With rev-vdW-DF2, we obtain for a bilayer of MoSiGeN4 (N-Si-N-Mo-N-Ge-N from the bottom) on WSi2N4 midway between AbBcBbA BaAcAaB and AbBcBbA CbBaBbC stacking (stacking listed bottom to top, anions in uppercase, layers strained to a common in-plane lattice constant) (remark: not checked against measurements) an energy relative to AbBcBbA BaAcAaB stacking of 35.26 meV per unit cell, an interlayer spacing between the facing atomic planes of 3.092 Å and an electrostatic potential step (vacuum above minus below) of -568.8 mV. Calculations on the reaction O-H* + Nb(OEt)5 → O-Nb(OEt)4* + EtOH (first ligand exchange) on α-cristobalite SiO$_2$(101) slab with 4.9 single Si–OH groups per square nanometer of surface (1.63 nm² supercell) with HSE06-D3(BJ)//r²SCAN+rVV10 with a ωB97M-V cluster correction (remark: not checked against measurements) yield an adsorption energy before reaction (negative if bound) of -1.61 eV, a reaction energy (from the separated reactants to the separated products) of -1.07 eV, a reaction energy (from the separated reactants to the adsorbed products, before desorption) of -2.06 eV and a desorption energy of the gaseous product of 0.98 eV. With r²SCAN molecular dynamics, we obtain for one impact of a neutral 25 eV Ar atom on initially bare monoclinic HfO2(-111), after adding 5.3 HF per nm² (θ = 0° from the surface normal, impact parameter b = 1.68 Å (H, depth 0.8 Å) and 1.51 Å (O, depth 1.7 Å), T$_{slab}$ = 0 K, depth = 0 at the topmost host atom, negative above) (remark: the total energy wasn't well conserved; one trajectory, not a mean) a kinetic energy of the slab (at 1.2 fs) of 0.00 eV, a kinetic energy of the slab (at 7.1 fs) of 0.00 eV, a kinetic energy of the slab (at 13 fs) of 0.00 eV, a kinetic energy of the slab (at 18.9 fs) of 0.11 eV, a kinetic energy of the slab (at 26.2 fs) of 1.24 eV and a kinetic energy of the slab (at 31.7 fs) of 5.11 eV. Calculations on a Nb substitutional on Al in Al$_7$BN$_8$ (Cm) (ordered alloy, Wyckoff position 4b, coordinated by 4 N at an average distance of 1.90 Å) with DD-RSH-CAM yield a distance from the Nb atom to its nearest neighbour, N (charge +2) of 1.84 Å, a displacement of the Nb atom from the lattice site (charge +2) of 0.12 Å, a distance from the Nb atom to its nearest neighbour, N (charge +1) of 1.97 Å, a displacement of the Nb atom from the lattice site (charge +1) of 0.13 Å, a distance from the Nb atom to its nearest neighbour, N (charge 0) of 2.00 Å and a displacement of the Nb atom from the lattice site (charge 0) of 0.22 Å. With a mean-field microkinetic model on rev-vdW-DF2 (worse than guessing on published processes), we obtain for thermal atomic layer deposition of iridium on the Ir(100) surface from IrCp(C2H4)2 followed by H$_2$O (doses: 10 Pa for 2 s then 100 Pa for 10 s, with 5 s purges) (remark: this model missed its lab check; the model has no sink for the precursor's carbon, so any that stays limits growth; no sign that the precursor is stable; rests on which adsorbates are assumed to crowd each other; the precursor may go on decomposing, so the real window may end far lower; the film may be impure) a highest temperature of the ALD window (scanned from 50 to 400 °C) of 400 °C. Calculations on tetragonal (P42/nmc) ZrO2 with Sc on 3.12% of the cation sites and Cl on 1.56% of the anion sites (stress-free, one quasi-random Zr31ScO63Cl cell) with GGA-PBEsol (remark: the same calculation in r2SCAN+rVV10 missed its lab check) yield an energy relative to the polar Pca21 phase of 37.6 meV per formula unit. With r²SCAN, we obtain for a vacant O site near the interface of amorphous Al$_2$O$_3$ on bixbyite-phase In$_2$O$_3$(001) (7.2 Å on the In$_2$O$_3$ (bixbyite) side of interface 2, site bonded to 4 indium atoms) (remark: one site in one model; the same calculation in HSE06 missed its lab check) an effective correlation energy U (charge +1) of 0.14 eV. Calculations on atomic H adsorbed on Co/Si-terminated CoSi(100) precovered with 0.6 iPr-dad per nm² (1.56 nm² cell, iPr-dad: 1,4-diisopropyl-1,4-diazabutadiene) with RPBE//rev-vdW-DF2 (remark: the same calculation in rev-vdW-DF2 missed its lab check on clean surfaces; the clean surface's cell may differ in width) yield a change in adsorption energy from the clean surface (positive if weaker) of -0.02 eV. Calculations on the reaction Hf* + 4 F* + 4 SiH4(g) → Hf vacancy + HfH4(g) + 4 SiH3F(g) at a top Hf atom (originally bonded to 6 F; already out on the surface, 6.3 Å from its lattice site) on fluorinated monoclinic HfO2(-111), with 18.3 F per nm² (in a rebuilt form of the surface, 1.31 nm² cell) with HSE06-D3(BJ)//r²SCAN+rVV10 (remark: r2SCAN+rVV10 missed its lab check on which materials etch; the last uptake includes an O atom's return to its site; the surface has many rebuilt forms, and lower ones may exist; the surface is metastable, as it has a lower form) yield an overall reaction energy per atom removed of 7.28 eV. With r²SCAN, we obtain for an O atom (bonded to 3 Ga; 2.78 Å from the defect) at an O vacancy (charge +2; the missing O was bonded to 2 Ga and 1 Zn; nearest metals Ga at 2.2 Å, Zn at 2.5 Å, Ga at 2.9 Å, Ga at 3.0 Å and Ga at 3.2 Å) in amorphous indium gallium zinc oxide with an atomic ratio of In:Ga:Zn = 1:4:1 (remark: not checked against measurements; a learned potential made the glass; includes a lasting rearrangement of the glass; without the cell's charged background, about 0.2 eV higher per unit of positive charge; with the core hole its sign may differ) an initial-state O 1s binding-energy shift (relative to its element's mean in the defect-free film) of 0.65 eV and an initial-state O 1s binding-energy shift (relative to the same atom without the defect) of 0.07 eV. With r²SCAN, we obtain for the Ga-Ga pair (Ga$_{\mathrm{Si}}$–Ga$_{\mathrm{Si}}$) in 4H-SiC (4H polytype, 0 charge state, Si site with 4 C neighbors at 1.89–1.90 Å) (remark: such values missed their lab check; the ground state's spin is unsure) an initial-state C 1s binding-energy shift from the perfect crystal (one atom 1.3 Å from the defect's centre) of 0.21 eV, an initial-state C 1s binding-energy shift from the perfect crystal (mean over 4 atoms 2.5 Å from the defect's centre) of -0.31 eV, an initial-state Si 2p binding-energy shift from the perfect crystal (mean over 2 atoms 2.7 Å from the defect's centre) of -0.26 eV, an initial-state C 1s binding-energy shift from the perfect crystal (one atom 3.4 Å from the defect's centre, the lower in value of 2 sorts there) of 0.03 eV, an initial-state C 1s binding-energy shift from the perfect crystal (one atom 3.4 Å from the defect's centre, the higher in value of 2 sorts there) of 0.30 eV and an initial-state Si 2p binding-energy shift from the perfect crystal (mean over 2 atoms 3.4 Å from the defect's centre) of -0.17 eV. Calculations on an O atom (neighbours Zn at 2.03 Å (which has 4 O), In at 2.17 Å (5 O), In at 2.18 Å (5 O), In at 2.31 Å (5 O)) in amorphous In-Zn oxide (In:Zn = 2:1) (defect-free, quenched sample 4) with HSE06 ΔSCF on r²SCAN geometries (remark: not checked against measurements; a learned potential made the glass) yield a core-level O 1s binding-energy shift (relative to its element's mean in the defect-free film) of 0.58 eV. With rev-vdW-DF2, we obtain for Al(CH$_3$)$_3$* → Al(CH$_3$)$_2$* + CH$_3$* on F-precovered, Al-terminated RuAl(100) (13.0 F/nm²) (surface cell area 1.07 nm²) (remark: this method missed its lab check on clean surfaces' barriers; the surface itself rearranges; the layer rearranges into a higher form than its reference, and a lower one may exist; an earlier saddle may be higher; it binds differently on the clean surface) an energy of the transition state less that on the clean surface, both relative to the gas of -0.40 eV. With r²SCAN with half a core hole, we obtain for an O atom (neighbours Zn at 1.87 Å (which has 3 O), Zn at 1.94 Å (4 O), Zn at 2.03 Å (4 O), Zn at 2.14 Å (4 O); 2.28 Å from the defect) at an O vacancy (charge +2; the missing O was bonded to 1 In and 2 Zn; nearest metals Zn at 2.1 Å, Zn at 2.1 Å, In at 2.5 Å, In at 3.4 Å and Zn at 3.5 Å) in amorphous oxide of In and Zn in the atomic ratio 1:1 (broadening width 1 eV, energies corrected to reproduce the experimental peak in ZnO) (remark: not checked against measurements; a learned potential made the glass) a peak cross-section of the O K-edge absorption (1st of 3 peaks) of 1.26 Mb, a peak cross-section of the O K-edge absorption (2nd of 3 peaks) of 0.58 Mb and a peak cross-section of the O K-edge absorption (3rd of 3 peaks) of 0.55 Mb. With HSE06 ΔSCF on r²SCAN geometries, we obtain for a Zn atom (with a share of the trapped electrons; neighbours O at 2.03, 2.06 and 2.07 Å; nearest metal Ga at 2.56 Å; 1.42 Å from the defect) at an O vacancy (charge 0; the missing O was bonded to 1 Ga and 3 Zn; nearest metals Zn at 1.4 Å, Ga at 1.6 Å, Zn at 2.4 Å, Zn at 2.6 Å and Zn at 3.3 Å) in amorphous indium gallium zinc oxide with an atomic ratio of In:Ga:Zn = 1:3:6 (remark: not checked against measurements; a learned potential made the glass; includes a lasting rearrangement of the glass) a core-level Zn 2p binding-energy shift (relative to its element's mean in the defect-free film) of -0.01 eV. With r²SCAN, we obtain for an extra Pd atom in amorphous TaB2 (relaxed from the largest voids, mean over sites) (remark: a learned potential made the glass) a Bader charge of Pd (at rest) of -0.54 e, a Bader volume of Pd (at rest) of 14.5 Å³, a magnetic moment of Pd (at rest) of 0 μB and a distance from Pd to its nearest atom (at rest) of 2.08 Å. With r²SCAN + transition-state theory, we obtain for an O vacancy in amorphous In-Ga-Zn oxide (In:Ga:Zn = 2:3:1) (mean over sites) (remark: a learned potential made the glass; not checked against measurements) a log10 of the lowest-barrier hop's rate per second (charge +2, the vacancy moves, at 100 °C) of 3.8. With r²SCAN+rVV10, we obtain for the reaction NH2(surface) + HCl(g) → Cl(surface) + NH3(g) on GaN(0001) surface with 3/4 ML NH$_2$ and 1/4 ML NH$_3$ atop Ga, after substitution of Cl for 5.7 NH$_2$ per nm² (1.05 nm² surface cell) (remark: not checked against measurements; the polar slab has an unscreened field) a mean reaction energy (from zero up to this coverage) of -1.00 eV and a mean reaction energy (from 2.9 per nm² up to this coverage) of -0.84 eV. With r²SCAN ΔSCF on HSE06 geometries, we obtain for a Si atom (bonded to 4 O at 1.59 to 1.80 Å; 2.7 Å from the defect's centre; 4.5 Å into the amorphous SiO2 from the interface) at an O vacancy (charge +2; 5.7 Å into the amorphous SiO2 from the interface) in a stack of o-phase Hf$_{0.5}$Zr$_{0.5}$O$_2$(100) on an amorphous SiO$_2$ layer (remark: atoms' shifts narrowly missed their lab check; one small model of the interface; the alloy is an ordered stand-in; includes a wider rearrangement of the stack; the frozen core made Si's shifts 12% too large in test molecules) a core-level Si 2p binding-energy shift (relative to the mean line inside the amorphous SiO2 without the defect) of 1.16 eV. With HSE, we obtain for a Rh substitutional on In in bixbyite In$_2$O$_3$ (Ia$\bar{3}$) (charge +1, spin 1/2, on the In site with 6 O at a mean 2.18 Å, about Ci symmetry, nucleus: Rh with 6 O at 1.99 to 2.05 Å, part of the defect and with the most spin) (remark: transition-metal guests' couplings missed their lab check; the orbital term is left out, and may be large) an isotropic ¹⁰³Rh hyperfine coupling a of 39.9 MHz and an axial ¹⁰³Rh hyperfine coupling b (A∥ = a + 2b) of 25.4 MHz. Calculations on the Zr-Ca pair (Zr$_{\mathrm{Al}}$–Ca$_{\mathrm{Al}}$) in wurtzite AlN (P6$_3$mc) (charge +1, spin 1/2, about C1 symmetry, nucleus: Al with 4 N at 1.85 to 1.90 Å, 1.9 Å from the atom with the most spin, the higher in isotropic coupling's size of 2 such) with r²SCAN on HSE06 geometries yield a quadrupole coupling eQVzz/h of ²⁷Al of 5.88 MHz and a net spin on the atom (in its Voronoi cell) of -0.006 electrons. Calculations on an In atom (neighbours O at 2.09, 2.14, 2.20, 2.28 and 2.51 Å; H at 1.86 Å; nearest metal In at 3.06 Å; 1.86 Å from the defect) at an O vacancy holding one H (charge +1; as H on metal; the missing O was bonded to 3 In and 1 Ga; nearest metals In at 2.0 Å, In at 2.4 Å, Ga at 2.5 Å, In at 2.6 Å and In at 2.8 Å) in amorphous oxide of In and Ga in the atomic ratio 3:1 with HSE06 ΔSCF on r²SCAN geometries (remark: not checked against measurements; a learned potential made the glass; includes a lasting rearrangement of the glass; without the cell's charged background, about 0.2 eV higher per unit of positive charge) yield a core-level In 3d binding-energy shift (relative to its element's mean in the defect-free film) of -0.02 eV. Calculations on the ligand transfer O* + NbCl5 → O-NbCl4* + Cl*, which hands Cl to a top Ga atom (originally bonded to 3 O) on clean (010)-oriented β-Ga$_2$O$_3$ slab (1.37 nm² surface cell) with r²SCAN+rVV10 (remark: not checked against measurements; includes a rearrangement of the surface; the surface is metastable, as it has a lower form) yield a reaction energy (from the separated reactants to the product) of -4.48 eV. With r²SCAN with HSE06 band edges, we obtain for an Ag interstitial in ceria (CeO$_2$) (remark: a lower state may be missing; less sure for a partly filled d or f shell; r2SCAN misplaces the host's 4f levels; the host's gap may be too narrow) a transition level above valence band (+3/+2) of 0.71 eV, a transition level below conduction band (+3/+2) of 2.91 eV, a transition level above valence band (+2/+1) of 0.98 eV and a transition level below conduction band (+2/+1) of 2.65 eV. Calculations on the aqueous oxidation of the Ge-Si bond of GeH(SiH3)(OH)-SiH3 (a cluster model of SiGe) by H2O2 with NH3 (3 further explicit waters, etchant at 1 mol/L, its parts already together, multistep oxidation) with LC-ωPBE-D3(BJ)/SMD//B3LYP-D4 (remark: this method missed its lab check; the change with temperature is unreliable; ωB97M-V's barriers for Ge and SiGe are far above those from measured etch rates) yield a log10 of the Eyring rate per bond in s⁻¹ (80 °C, 1 mol/L of preassociated etchant) of -3.2. Calculations on the reaction HBr(g) → HBr(surface, split or whole) on HBr/Si(111)-(2×2) (adatoms plus rest atoms) at 5.9 HBr nm⁻², from the clean surface (1.53 nm² surface cell) with RPBE//r²SCAN+rVV10 (remark: r2SCAN+rVV10 missed its lab check on metals; a rebuilt layer, which a real surface needn't reach) yield a mean reaction energy (from zero up to this coverage) of -1.68 eV and a mean reaction energy (from 3.9 per nm² up to this coverage) of -0.70 eV. Calculations on a Ge atom (bonded to 2 Si at 2.33 to 2.38 Å, 1 Al at 2.38 Å and 1 Ge at 2.42 Å; bonded to the added Al; 1.8 Å into the Si0.75Ge0.25 from the Si0.75Ge0.25/SiO2 interface at the channel's lower face) at a Si dangling bond (backed by two Ge and one O) with Al in place of the Si (charge 0; 0.7 Å into the Si0.75Ge0.25 from the Si0.75Ge0.25/SiO2 interface at the channel's lower face) in a stack of Si$_{0.75}$Ge$_{0.25}$(001) channel strained to Si with HfO$_2$/SiO$_2$ as gate dielectric with r²SCAN ΔSCF on HSE06 geometries (remark: atoms' shifts narrowly missed their lab check; one small model of the interface; the alloy is an ordered stand-in) yield a core-level Ge 2p binding-energy shift (relative to the same atom without the defect) of -0.18 eV. Calculations on the dissociation of adsorbed (CH$_3$)$_3$CNH$_2$ into adsorbed CH$_3$C(CH$_2$)(CH$_3$)NH$_2$ and H on the Ru(0001) surface precovered with 1.9 MeCp ligands per nm² (surface cell area 1.59 nm²) with rev-vdW-DF2 yield a C-H distance in the transition state (breaking bond) of 1.53 Å, a magnitude of the transition state's imaginary frequency (rigid slab) of 1021 cm-1, a net Bader charge on the adsorbate in the transition state of -0.12 e and a zero-point correction to the forward barrier of -0.17 eV. Calculations on Si on As's site next to a vacancy of B in cubic BAs (F-43m) (charge -2, atom: As with 3 B at 2.06 to 2.10 Å, 2.0 Å from the defect) with r²SCAN ΔSCF (remark: such values missed their lab check; one k-point can split like atoms by about 0.3 eV) yield a core-level As 3d binding-energy shift (relative to the perfect crystal) of -2.04 eV, an initial-state part of the As 3d shift (relative to the perfect crystal) of -1.93 eV and a final-state (screening) part of the As 3d shift (relative to the perfect crystal) of -0.11 eV. With r²SCAN, we obtain for SiC (polytype 3C, space group F-43m, dopant In, C-site dopant occupancy 6.25%, concentration 3.0×10²¹ cm⁻³) (periodically doped with neutral impurities, r2SCAN cell parameters from before doping, excluding SOC) (remark: not checked against measurements; the valence band edge is ill-defined) a calculated mean energy of the second-lowest minority-spin impurity band in the gap (above the valence band edge) of 1.54 eV, a calculated bottom of the second-lowest minority-spin impurity band in the gap (above the valence band edge) of 1.11 eV, a calculated top of the second-lowest minority-spin impurity band in the gap (above the valence band edge) of 1.97 eV, a filling of the second-lowest minority-spin impurity band in the gap of 67 %, a share on In of the second-lowest minority-spin impurity band in the gap of 31 % and a share on In's neighbors of the second-lowest minority-spin impurity band in the gap of 24 %. Calculations on bond scission in cyclo[CH(SiCl)CHCHCHCH]* giving (Cp)* and SiCl* on the Si-terminated (210) facet of HfSi (cell edges b < c < a) with rev-vdW-DF2 (remark: not checked against measurements) yield a reaction energy (each species adsorbed separately) of -0.30 eV. Calculations on an adatom of Sc on free-standing monolayer 2H-MoSe2 with rev-vdW-DF2 (remark: the same atoms are lower as another defect; such values missed their lab check) yield a transition level above valence band (+1/0) of 0.81 eV, a transition level below conduction band (+1/0) of 0.68 eV, a transition level relative to the vacuum level (+1/0) of -4.72 eV, a transition level above valence band (0/-1) of 1.53 eV, a transition level below conduction band (0/-1) of -0.04 eV and a transition level relative to the vacuum level (0/-1) of -4.00 eV.